{"formula": "NbW3S8", "sg": "C2/m", "xc": "optB88-vdW", "remark": "doubtful: it includes the strain energy of another functional's geometry", "energy of mixing from NbS2 and WS2 in the P-3m1 structure [meV/atom]": -4.526}